trigonal SnY$_3$Mg$_2$ (space group P$\bar{3}$m1) by DFT-r2SCAN → density 4.496 g/cm³, mean distance to the nearest neighbour 3.186 Å, lattice constant a 5.320 Å, lattice constant c 6.540 Å, mean distance from the Sn site to its 8 nearest neighbours 3.249 Å
tetragonal Ni$_4$SnS$_4$ (space group I$\bar{4}$2m) by DFT-r2SCAN → density 5.423 g/cm³, mean distance to the nearest neighbour 2.257 Å, lattice constant a 5.200 Å, lattice constant c 10.91 Å, mean distance from the Sn site to its 10 nearest neighbours 2.561 Å